Simulation summary

When the (0001) surface of RbSn3 (P63/mmc) (8.1 Å film) is calculated with vdW-DF-cx, the work function is 1.9 eV.
We ran r2SCAN+D3(BJ)-ATM on the $\mathrm{v_{Sc}}$ (q = 0) defect in ScIn$_2$GaO$_6$ (No. 146) (calculated in a cell of 40 atoms) and found that its net spin moment of the cell is 3 μB and its largest spin moment on one atom is 0.594 μB.
We ran hybrid DFT (HSE06) on a (1 1 0) slab of NaLiCl$_2$ (No. 123) (8.1 Å thick) and found that its calculated band gap is 6.5 eV.
We ran MS2 on Pb4SnSeS4 (Imm2) (remark: doubtful: it includes the strain energy of another functional's geometry) and found that its formation energy is -0.5 eV/atom.
When a (1 0 0) slab of θ-Al$_2$Cu (5.9 Å thick) is calculated with DFT (LDA), the density of states within about 0.2 eV of the Fermi level is 0.397 states/eV per atom.
When a (0 1 0) slab of InGaAlP$_3$ (No. 44) (4.0 Å thick) is calculated with DFT (PBEsol), the mean distance to the nearest neighbour is 2.329 Å, the distance between the film's outermost nuclei is 3.115 Å and the shortest distance between two atoms is 2.281 Å.
When AlGa3P2As2 (Pm) is calculated with GFN1-xTB (tight binding), the shear modulus (Hill average) is 33.36 GPa, the Young's modulus (Hill average) is 84.73 GPa, the energy of mixing from Al2PAs and Ga2PAs in the Pmn21 structure is -26.86 meV/atom, the Poisson's ratio (Hill average) is 0.270, the Vickers hardness (empirical estimate) is 5.038 GPa and the longitudinal speed of sound in a polycrystal is 5.087 km/s.
When a neutral Zn-on-Te antisite in Zn2STe (R3m) (28-atom cell) is calculated with DFT (PBE), the mean outward shift of the defect site's first shell of neighbours is -0.162 Å and the largest shift of a host atom is 0.363 Å.
When the $\mathrm{Ga_{Se}}$ (q = 0) defect in a sheet of GaSe (calculated in a cell of 32 atoms) is calculated with DFT (r2SCAN) (remark: doubtful), the ionization potential is 5.1 eV.
We ran DFT (LDA) on rutile VO$_2$ (No. 136) and found that its density of states within about 0.2 eV of the Fermi level is 0.541 states/eV per atom, its spin polarisation near the Fermi level is 84.53 % and its largest spin moment on one atom is 1.107 μB.
We ran PBE+D3(BJ) on Bi4SeS5 (Pm) and found that its bulk modulus is 37 GPa.
When Ni2Cu5 (C2/m) is calculated with EAM (force field) (remark: without LO-TO splitting), the highest zone-center phonon is 247 cm-1.
When a (0 1 0) slab of monoclinic YNbO$_4$ (5.5 Å thick) is calculated with r2SCAN+D3(BJ)-ATM, the electron affinity is 2.8 eV.
We ran DFT (PBEsol) on a (11-20) slab of HfZr (around 10 angstroms thick, outermost hafnium swapped out for gallium) and found that its work function is 3.7 eV.
When a neutral O vacancy (next to 1 Pb and 3 Sn) in PbSnO2 (Pmm2) (24-atom cell) is calculated with r2SCAN+rVV10, the calculated widest gap near the Fermi level is 0.392 eV and the calculated gap between filled and empty levels is 0.392 eV.
We ran DFT (PBEsol) on the $\mathrm{Ta_{Sn}}$ defect in Cs$_2$SnI$_6$ double perovskite (sublattice concentration 1/4) and found that its lattice constant a is 11.52 Å, its mean distance from the doped site to its 6 nearest neighbours is 2.745 Å and its change in volume per atom is -0.477 %.
We ran DFT (PBEsol) on the $\mathrm{F_{i}}$ (q = 0) defect in diamond (C) (calculated in a cell of 54 atoms) (remark: doubtful) and found that its net spin moment of the cell is 0.111 μB and its largest spin moment on one atom is 0.014 μB.
We ran hybrid DFT (HSE06) on a (1 1 0) slab of CdZnTe$_2$ (No. 122) (11.1 Å thick) and found that its calculated band gap is 2.4 eV.
We ran DFT (PBE) on a (110) slab of NaYAgIn (around 8 angstroms thick, outermost indium swapped out for zinc) and found that its work function is 3.2 eV.
When As substituting for Se in rock-salt CaSe (Fm-3m) (1 in 16) is calculated with PW91 (remark: doubtful: the moment doesn't fit the electron count, so bands are partly filled on this k-mesh), the net spin moment of the cell is 0.826 μB and the largest spin moment on one atom is 0.324 μB.
We ran PET-MAD-S 1.6 (machine-learned potential) on the (100) surface of NbW2Si6 (C2/m) (16.0 Å film) and found that its surface energy is 2.1 J/m2.
When a neutral Si-on-Mo antisite in MoCoSi (F-43m) (24-atom cell, from the pure elements) is calculated with MACE-MPA-0 (machine-learned potential), the formation energy is -0.1 eV.
Experiment gives CoSi (P213) a work function of 4.87 eV (polycrystal). When a (0 0 1) slab of B20 CoSi (6.6 Å thick) is calculated with rSCAN, the work function is 4.6 eV.
We ran MACE-MPA-0+D3(BJ) (machine-learned potential) on melilite-type La$_2$Si$_3$N$_4$O$_3$ and found that its volume is 13 Å³/atom.
We ran DFT (PBEsol) on the $\mathrm{As_{S}}$ defect in a sheet of TiSSe (sublattice concentration 1/12) (remark: doubtful) and found that its substitution energy is 2.1 eV.
When a (0 0 1) slab of CoPtSi$_2$ (No. 4) (14.1 Å thick) is calculated with DFT (PBE) (remark: doubtful: it includes the strain energy of another functional's geometry), the surface energy is 1.0 J/m2.
When TaMoSe2Te2 (P-6m2) is calculated with vdW-DF-C09 (remark: doubtful), the density of states within about 0.4 eV of the Fermi level is 0.523 states/eV per atom.
When face-centered cubic Zr is calculated with DFT (LDA), the density of states within about 0.4 eV of the Fermi level is 1.424 states/eV per atom, the Drude plasma energy (mean over directions) is 6.920 eV and the resistivity times mean free path, ρλ (mean over directions) is 5.647 10⁻¹⁶ Ω m².
We ran DFT (r2SCAN) on the $\mathrm{S_{Se}}$ (q = 0) defect in a sheet of HfSSe (36-atom cell, chemical potentials of the pure elements) and found that its formation energy is -0.4 eV.
When ScGaN2 (Pmc21) is calculated with DFT (PBEsol), the volume is 13 Å³/atom.
In experiments on Fe0.5Ni0.5 (alloy, Fm-3m), the ordered moment is 2.6 μB (for Fe, neutron diffraction and magnetometry). When L10 NiFe (P4/mmm) is calculated with DFT (PBEsol), the density of states within about 0.2 eV of the Fermi level is 0.636 states/eV per atom, the mean Fermi velocity is 4.565 10⁵ m/s, the spin polarisation near the Fermi level is -31.70 % and the largest spin moment on one atom is 2.533 μB.
We ran PW91 on a (111) slab of Rh (around 11 angstroms thick, outermost rhodium swapped out for nickel) and found that its magnetic moment is 0.3 μB/atom.